Q: What does DFT (r2SCAN) give for Mo Σ5(210) GB (×2 cell) + O_i (site 1) + S_i (site 2) + Mo vacancy (loose site)?
A: The segregation energy per point defect is -2.08 eV, the grain boundary excess energy is 1.09 J m⁻², the volume expansion per unit boundary area is 0.793 angstrom and the grain boundary specific resistivity is 1.184 fΩ m².

Task: estimate the DFT (r2SCAN) result for a Σ11(332) grain boundary in Mo with O for its roomy atom.
Answer: segregation energy per point defect -0.754 eV, grain boundary excess energy 1.42 J m⁻², volume expansion per unit boundary area 0.979 angstrom and grain boundary specific resistivity 0.944 fΩ m²

Q: What does r2SCAN (our DFT code, on VASP's structure) give for S substituting for Ge in the amorphous layer at the Ti0.50(Si,Ge)0.50/Si0.5Ge0.5 interface (site 3, coordinated by 4 Ti and 3 Si, wide sample 3)?
A: The dopant segregation energy referenced to the bulk is -2.17 eV and the change in n-type Schottky barrier height is -0.038 eV.

Q: What does HSE06 (our DFT code, free layers: 2, k points: 12, layers: 4) give for oxygen on +4%-strained Tc_ML/Ir(111)?
A: The adsorption energy E_ads of O at 1/4 monolayer is -4.15 eV, the differential O adsorption energy from 1/4 to 1/2 ML is -3.69 eV and the change in work function at a coverage of 1/4 monolayer is -0.02 eV.

Task: estimate the HSE06+SOC result for the As-on-Ge defect in atomic layer 4 (site 6, next to 2 Ge and 2 Si atoms) of the Si0.5Ge0.5/amorphous Ti0.50(Si,Ge)0.50 junction, wide sample 6.
Answer: dopant segregation energy referenced to the bulk -0.78 eV and change in n-type Schottky barrier height -0.503 eV

Q: What does HSE06 (VASP, on relaxed structures, arrangements: 3) give for As migration along Si³⁺–O–Si⁴⁺ in a-SiO2 with an O vacancy under -0.1% strain (across bridge 1, Si–O–Si angle 115°)?
A: The E_f (relative to the atom in c-Si) is 2.48 eV.

Task: estimate the HSE06 (VASP, unrelaxed, k points: 2) result for Al for Si in plane 3 (site 1, with 4 Si as neighbours) at a contact of amorphous Ti0.50Si0.50 on Si, sample 11.
Answer: dopant segregation energy referenced to the bulk -0.85 eV and change in n-type Schottky barrier height 0.374 eV

Task: estimate the r2SCAN (our DFT code, on a learned potential's structure, mesh ang: 32) result for a (11-21) grain boundary in Ru with interstitial O at site 1.
Answer: segregation energy per point defect -0.77 eV and grain boundary excess energy 0.44 J m⁻²

Task: estimate the HSE06+SOC result for Se substituting for Si in plane 2 (site 1, 4 Si neighbors) at the a-Ti0.50Si0.50/Si interface, sample 19.
Answer: dopant segregation energy referenced to the bulk -2.15 eV and change in n-type Schottky barrier height -0.299 eV

Q: What does DFT (r2SCAN) give for B substituting for Si in plane 3 (site 1, 4 Si neighbors) at the a-Ti0.50Si0.50/Si interface, sample 14?
A: The volume increase due to the dopant is -10.0 Å³, the residual ΔE after dopant removal is 0.00050 eV and the magnitude of the irreversible volume change left after dopant removal is 0.27 Å³.

Q: What does r2SCAN (VASP, on a learned potential's structure, cutoff ev: 450, mesh ang: 32, semicore: True) give for a (11-21) grain boundary in Ru with interstitial S at site 1?
A: The segregation energy per point defect is -0.94 eV and the grain boundary excess energy is 0.31 J m⁻².

Task: estimate the PET-MAD (a learned potential) result for Pb hopping along Si⁰-Ge(for Si³⁺)-O at a Si(001)/SiO2 interface, model A (entry 2: Si-Si 2.33 Å, Si-O-Si 124°) at +2.5% strain.
Answer: hop reaction energy (E_FS − E_IS) -1.71 eV